Calculated properties

| formula | space group | case | method | remark | result |
|---|---|---|---|---|---|
| ReVW2S8 | Pmm2 | phosphorus atom occupying a sulfur lattice site (P_S) (site 4 of 4), 1 in 16 | HSE06+D3(BJ) | - | theoretical largest spacing between adjacent energy levels near the Fermi level 0.527 eV; theoretical HOMO-LUMO gap 0.000 eV |
| Ru4IrNiAl6 | P4mm | neutral Ru-on-Al antisite (site 2 of 6), 48-atom cell | r²SCAN | - | average DOS within approximately ±0.4 eV of the Fermi level 0.462 states/eV per atom; spin polarization P close to the Fermi level -1.86 %; total spin moment per cell 2.018 Bohr magnetons; maximum site-projected spin moment 1.494 Bohr magnetons |
| AgS2 | Fmmm | sheet, 2 layers | rVV10 | - | workfunction 5.5 eV |
| SnSi5C3Ge3 | Pmm2 | neutral vacancy on the carbon sublattice (V_C) (site 3 of 3), 48-atom cell, from the pure elements | HSE | doubtful: it includes the strain energy of another functional's geometry | formation enthalpy 1.1 eV |